First-principles data

Within GGA-PBEsol, CuLi₅O₂Te (space group P4/mmm, No. 123) is found to have a lowest ω_opt(Γ) (< 0 if imaginary) of 112.2 1/cm.
LuGe3 (space group Cmcm) was studied in PET-MAD-S 1.6 (machine-learned potential), where its lowest ω_opt(Γ) (< 0 if imaginary) equals 23.60 1/cm.
Ni₃CoFe (space group Imm2, No. 44) was studied in EAM (force field), where its lowest ω_opt(Γ) (< 0 if imaginary) equals 87.41 1/cm.
Ru₅Nb₃Ti₂ (space group P4/mmm, No. 123) was studied in GGA-PBEsol, where its lowest ω_opt(Γ) (< 0 if imaginary) equals 32.21 1/cm.
Within MACE-MPA-0 (machine-learned potential), CoAlCu₁₀ (space group P-62m, No. 189) is found to have a lowest ω_opt(Γ) (< 0 if imaginary) of 76.00 1/cm.
Within GGA-PBEsol, OsRuLaSi₂ (space group I-4m2, No. 119) is found to have a lowest ω_opt(Γ) (< 0 if imaginary) of 118.2 1/cm.
Pd₂PtAl₅ (space group I4/mmm, No. 139) was studied in PET-OMat-S (machine-learned potential), where its lowest ω_opt(Γ) (< 0 if imaginary) equals 45.99 1/cm.
ZnNiZrSi₂ (space group I-4m2, No. 119) was studied in GGA-PBEsol, where its lowest ω_opt(Γ) (< 0 if imaginary) equals 146.2 1/cm.
BiIn₅Ag₂Ni₂ (space group P3m1, No. 156) was studied in SevenNet-0 (machine-learned potential), where its lowest ω_opt(Γ) (< 0 if imaginary) equals 25.23 1/cm.
Within GGA-PBEsol, AlB2-type chromium diboride (+3% biaxial strain parallel to (0001)) is found to have a lowest ω_opt(Γ) (< 0 if imaginary) of 405.9 1/cm.
Within GFN1-xTB (tight binding), Ga₅In₂N₇ (space group R3m, No. 160) is found to have a lowest ω_opt(Γ) (< 0 if imaginary) of 39.62 1/cm.
Within r²SCAN, Pb₂MgSbBi (space group Cmc2₁, No. 36) is found to have a lowest ω_opt(Γ) (< 0 if imaginary) of 25.14 1/cm.
Mo₄WNb₃ (space group P4/mmm, No. 123) was studied in HSE06, where its lowest ω_opt(Γ) (< 0 if imaginary) equals 59.86 1/cm.
Within GGA-PBEsol, AlNi₁₂Si₃ (space group P4/mmm, No. 123) is found to have a lowest ω_opt(Γ) (< 0 if imaginary) of 94.72 1/cm.
Al₂InNi₄Y (space group R-3m, No. 166) was studied in GGA-PBEsol, where its lowest ω_opt(Γ) (< 0 if imaginary) equals 80.17 1/cm.
Within SevenNet-l3i5 (machine-learned potential), La₅As₄Bi (space group R-3m, No. 166) is found to have a lowest ω_opt(Γ) (< 0 if imaginary) of 42.95 1/cm.
CrRh2 (space group I4/mmm) was studied in GGA-PBEsol, where its lowest ω_opt(Γ) (< 0 if imaginary) equals 135.0 1/cm.
Within PET-OMAD-S+D3(BJ) (machine-learned potential), C₇H₁₀O₅ (space group P2₁, No. 4) (external pressure of 6 GPa) is found to have a lowest ω_opt(Γ) (< 0 if imaginary) of 60.31 1/cm.
Within SevenNet-l3i5 (machine-learned potential), Bi₄Mg₄Sr₃BaS₂ (space group Amm2, No. 38) is found to have a lowest ω_opt(Γ) (< 0 if imaginary) of 44.67 1/cm.
Within optB88-vdW, ZrRuIr2 (space group P4/mmm) is found to have a lowest ω_opt(Γ) (< 0 if imaginary) of 123.6 1/cm.
Pt₃Co₃Mo₄ (space group P3m1, No. 156) was studied in EAM (force field), where its lowest ω_opt(Γ) (< 0 if imaginary) equals 20.72 1/cm.
Within HSE06, CaAuZn2Ga (space group I4mm) is found to have a lowest ω_opt(Γ) (< 0 if imaginary) of 53.59 1/cm.
Hg₃Cd₃S₂Te₄ (space group Pm, No. 6) was studied in PET-OMat-S+D3(BJ) (machine-learned potential), where its lowest ω_opt(Γ) (< 0 if imaginary) equals 11.25 1/cm.
C6H22Br4N2Sn (space group P-1) (at 1 GPa) was studied in r²SCAN+D3(BJ), where its lowest ω_opt(Γ) (< 0 if imaginary) equals 38.71 1/cm.
Within PET-MAD-S 1.6 (machine-learned potential), WTiO4 (space group I41md) is found to have a lowest ω_opt(Γ) (< 0 if imaginary) of 122.6 1/cm.
Cu₇Co₂ (space group P-31m, No. 162) was studied in SevenNet-l3i5 (machine-learned potential), where its lowest ω_opt(Γ) (< 0 if imaginary) equals 98.39 1/cm.
Within PET-OMat-S (machine-learned potential), AlCoBa₂ (space group R3m, No. 160) is found to have a lowest ω_opt(Γ) (< 0 if imaginary) of 41.95 1/cm.
AgCo (space group P2₁/m, No. 11) was studied in HISS (remark: doubtful: it relaxed to a cell whose proportions differ from the given one's by over 8%), where its lowest ω_opt(Γ) (< 0 if imaginary) equals 68.69 1/cm.
SrCoSb (space group P63/mmc) was studied in r²SCAN (remark: doubtful: the run may have ended in a false, metastable or unconverged electronic or spin state), where its lowest ω_opt(Γ) (< 0 if imaginary) equals 61.08 1/cm.
Within PET-OMAD-S (machine-learned potential), InAu₆Ti (space group C2/m, No. 12) is found to have a lowest ω_opt(Γ) (< 0 if imaginary) of 50.66 1/cm.
Within rVV10, IrTeBr (space group Pmmn) is found to have a lowest ω_opt(Γ) (< 0 if imaginary) of 52.68 1/cm.
ZrS₂I₂ (space group P-1, No. 2) was studied in SevenNet-0+D3(BJ) (machine-learned potential), where its lowest ω_opt(Γ) (< 0 if imaginary) equals 40.28 1/cm.